Relaxed structures from a DFT study of K on Mg's site in MgZnSe2 (P-4m2)

They can include metastable forms and reference structures, such as a clean host or a free molecule. Learned potentials proposed many of the starting structures, and made any amorphous part.

A periodic cell (KMg11Se24Zn12, charge -1), relaxed in DD-RSH-CAM:
48
Lattice="-4.0806 -8.1612 -5.8158 4.0806 -8.1612 5.8158 -8.1612 4.0806 5.8158" pbc="T T T"
Zn -2.03 -10.247 -2.833
Zn -6.106 -6.063 -2.844
Zn -2.004 -6.053 -2.828
Se -2.023 -12.324 -1.498
Se -6.13 -8.142 -1.476
Se -2.017 -8.147 -1.517
Se -1.986 -3.999 -1.464
Se -6.058 -4.022 -1.44
Mg -0.01 -12.285 0.006
Mg -0.007 -8.154 -0.008
Mg -8.161 -8.15 0.022
Mg -4.054 -8.114 -0.038
Mg -8.109 -4.063 0.024
Mg -4.016 -4.048 0.03
Se -4.03 -10.175 1.402
Se -0.066 -10.216 1.41
Se -0.09 -6.099 1.426
Se -8.174 -6.112 1.528
Se -4.095 -6.106 1.51
Se -8.152 -2.031 1.541
Se -4.062 -2.031 1.555
Se 0.036 -14.059 1.733
Se 0.01 -2.212 1.721
Zn -6.055 -10.203 2.813
Zn 1.962 -10.238 2.809
Zn 1.944 -6.118 2.817
Zn -2.048 -10.211 2.889
Zn -6.133 -6.131 2.913
Zn -2.056 -6.129 2.918
Zn -6.108 -2.034 2.931
Zn -2.028 -2.071 2.995
Se -5.75 -12.25 4.05
Se 1.65 -8.185 4.01
Se -6.152 -8.192 4.278
Se -2.148 -8.177 4.297
Se -6.116 -4.089 4.319
Se -6.104 0.016 4.314
Se -2.07 -4.131 4.376
Mg -4.147 -8.182 5.82
Mg -0.081 -8.219 5.768
Mg 0.019 -4.123 5.814
Mg -8.13 0.06 5.847
Mg -4.103 -4.106 5.858
Se -4.077 -6.154 7.333
Se 0.09 -6.193 7.261
Se -4.098 -2.042 7.321
Zn -1.949 -6.151 8.646
K -4.113 -4.047 11.464

A periodic cell (KMg11Se24Zn12, net moment 1 μB), relaxed in DD-RSH-CAM with forces of up to 0.23 eV/Å left:
48
Lattice="-4.0806 -8.1612 -5.8158 4.0806 -8.1612 5.8158 -8.1612 4.0806 5.8158" pbc="T T T"
Zn -1.998 -10.232 -2.846
Zn -6.042 -6.072 -2.836
Se -1.985 -12.304 -1.456
Se -6.103 -8.15 -1.481
Se -2.003 -8.16 -1.495
Se -6.102 -4.038 -1.432
Se -1.966 -4.036 -1.431
Mg -8.128 -8.147 0.017
Mg -4.046 -8.13 -0.022
Mg -8.162 -4.072 0.038
Mg -4.042 -4.055 0.017
Se -4.045 -10.19 1.431
Se -0.08 -6.112 1.448
Se -0.05 -10.175 1.467
Se -8.147 -6.123 1.533
Se -4.087 -6.104 1.497
Se -8.115 -2.029 1.542
Se -4.016 -2.047 1.551
Se 0.083 -14.095 1.695
Se 0.055 -2.17 1.677
Zn -6.041 -10.227 2.884
Zn -2.08 -10.243 2.907
Zn -6.112 -6.123 2.91
Zn -2.08 -6.087 2.915
Zn -6.077 -2.037 2.93
Zn -1.969 -2.069 2.988
Zn -10.129 -2.01 2.978
Se 1.376 -8.194 3.787
Se -5.938 -12.253 4.194
Se -6.11 -8.175 4.29
Se -2.108 -8.166 4.264
Se -6.091 -4.086 4.317
Se -6.071 0.007 4.312
Se -2.053 -4.117 4.38
K 3.706 -8.121 5.596
Mg -8.104 -8.185 5.844
Mg -4.109 -8.185 5.825
Mg -8.138 -4.067 5.784
Mg 0.026 -4.114 5.819
Mg -0.179 -8.209 5.871
Mg -4.093 -4.097 5.854
Mg -8.078 0.062 5.851
Se 0.121 -6.168 7.289
Se -4.023 -6.149 7.332
Se -4.058 -2.042 7.33
Zn -6.121 -6.313 8.576
Zn -6.169 -1.887 8.563
Zn -1.911 -6.123 8.709

A periodic cell (KMg11Se24Zn12, charge +1, net moment 2 μB), relaxed in DD-RSH-CAM:
48
Lattice="-4.0806 -8.1612 -5.8158 4.0806 -8.1612 5.8158 -8.1612 4.0806 5.8158" pbc="T T T"
K -4.016 -8.113 -5.172
Zn -6.306 -5.975 -2.803
Se -2.058 -12.336 -1.556
Se -6.082 -8.117 -1.584
Se -2.07 -8.149 -1.601
Se -6.13 -3.978 -1.421
Se -1.987 -3.967 -1.429
Mg -8.249 -4.048 -0.072
Mg -4.073 -8.155 -0.033
Mg -4.054 -4.065 0.023
Se -4.054 -10.193 1.433
Se -8.157 -6.11 1.425
Se 0.001 -10.273 1.517
Se -0.007 -6.237 1.487
Se -4.062 -6.125 1.462
Se -8.205 -2.029 1.471
Se -4.103 -2.009 1.481
Se -0.014 -13.587 1.863
Se -0.018 -2.639 1.904
Zn -6.112 -10.279 2.823
Zn -6.108 -6.112 2.829
Zn -2.078 -10.177 2.892
Zn -2.051 -6.164 2.882
Zn -6.154 -2.044 2.858
Zn -10.033 -6.182 2.96
Zn -2.237 -2.083 3.024
Zn -10.068 -1.901 3.022
Se -6.127 -12.25 4.221
Se -6.083 -8.183 4.173
Se -6.155 -4.094 4.25
Se -6.091 0.01 4.231
Se -2.061 -8.167 4.293
Se 2.066 -8.167 4.288
Se -2.059 -4.147 4.33
Mg -8.113 -8.051 5.59
Mg 0.028 -8.166 5.711
Mg -8.072 -0.192 5.736
Mg -4.07 -0.001 5.747
Mg -4.111 -8.162 5.764
Mg -8.186 -4.154 5.758
Mg -4.143 -4.105 5.795
Mg 0.009 -4.094 5.815
Se -4.072 -2.035 7.236
Se 0.01 -6.154 7.264
Se -4.091 -6.143 7.269
Zn -2.05 -6.077 8.66
Zn -6.072 -6.049 8.714
Zn -6.083 -2.16 8.655

A periodic cell (KMg11Se24Zn12, charge +2, net moment 1 μB), relaxed in DD-RSH-CAM with forces of up to 0.11 eV/Å left:
48
Lattice="-4.0806 -8.1612 -5.8158 4.0806 -8.1612 5.8158 -8.1612 4.0806 5.8158" pbc="T T T"
Se -4.059 -6.957 -4.138
Zn -2.067 -9.987 -2.754
Zn -6.125 -6.265 -2.781
Zn -1.981 -6.306 -2.821
Se -2.227 -12.216 -1.683
Se -2.198 -4.113 -1.674
Se -6.025 -4.115 -1.56
Se -6.243 -8.127 -1.235
Se -1.957 -8.121 -1.227
Mg -4.098 -8.071 0.092
Mg -4.045 -4.069 0.069
Mg -7.843 -4.098 0.231
Mg -8.244 -8.17 0.274
Mg 0.078 -8.163 0.25
Se -0.105 -10.43 1.387
Se -3.991 -10.195 1.442
Se -0.162 -5.921 1.432
Se -4.172 -6.06 1.598
Se -8.109 -2.031 1.626
Se -4.058 -2.022 1.551
Se -8.201 -6.092 1.689
Se -0.04 -1.179 1.707
Zn -5.965 -10.084 2.832
Zn 1.875 -6.096 2.773
Zn -2.028 -10.172 2.928
Zn -2.126 -6.078 2.956
Zn -6.044 -2.06 3.009
Zn -6.139 -6.083 3.067
Zn -2.121 -1.867 3.067
Se 1.383 -8.215 3.822
Se -5.291 -12.244 3.991
Se -2.209 -8.146 4.317
Se -2.032 -4.003 4.295
Se -6.104 -8.212 4.39
Se -6.035 0.06 4.365
Se -6.114 -4.051 4.467
Mg -8.255 -0.232 5.396
Mg -8.319 -8.084 5.457
Mg -0.132 -8.238 5.763
Mg -0.025 -4.089 5.806
Mg -4.102 -8.15 5.946
Mg -4.014 -4.064 5.859
Se 0.197 -6.189 7.207
Se -3.978 -6.08 7.425
Se -4.058 -2.115 7.492
Zn -6.212 -6.202 8.518
Zn -1.793 -6.234 8.595
K -4.025 -4.195 10.423

A periodic cell (KMg11Se24Zn12, charge +1), relaxed in DD-RSH-CAM with forces of up to 0.24 eV/Å left:
48
Lattice="-4.0806 -8.1612 -5.8158 4.0806 -8.1612 5.8158 -8.1612 4.0806 5.8158" pbc="T T T"
Zn -6.649 -6.289 -2.877
Se -2.21 -11.956 -1.824
Se -6.043 -4.216 -1.65
Se -6.105 -8.255 -1.553
Se -1.935 -8.195 -1.556
Se -2.008 -4.086 -1.382
Mg -8.097 -4.147 -0.198
Mg -4.042 -8.209 -0.062
Mg -4.149 -4.207 0.032
Mg 0.068 -4.031 0.212
Se -1.395 -13.878 0.765
K -11.168 -3.116 1.291
Se -0.102 -1.822 1.287
Se -4.093 -10.286 1.398
Se -0.108 -10.343 1.436
Se -8.079 -6.112 1.394
Se -8.018 -2.083 1.435
Se -4.028 -6.231 1.508
Se 0.021 -6.212 1.518
Se -3.968 -2.134 1.463
Zn -10.266 -6.019 2.522
Zn -6.089 -10.366 2.867
Zn -2.163 -10.285 2.874
Zn -6.082 -6.201 2.87
Zn -2.007 -6.176 2.943
Zn 2.047 -5.973 2.927
Zn -1.894 -2.187 2.885
Zn -5.949 -2.104 2.878
Zn -9.257 -2.001 3.496
Se -6.048 -8.256 4.275
Se -1.959 -8.272 4.275
Se -6.085 -4.152 4.273
Se -6.198 -12.233 4.4
Se -1.955 -4.17 4.361
Se -6.179 -0.142 4.385
Se 2.271 -7.39 4.991
Mg -8.287 -7.939 5.329
Mg -3.991 -8.141 5.779
Mg -8.061 -4.164 5.844
Mg -4.045 -4.089 5.789
Mg -4.056 -0.075 5.809
Mg -0.024 -8.163 5.922
Mg 0.174 -4.287 5.863
Se -4.172 -6.132 7.331
Se -4.087 -2.09 7.335
Se -0.513 -6.215 7.417
Zn -6.214 -6.71 8.35
Zn -2.334 -6.148 9.013
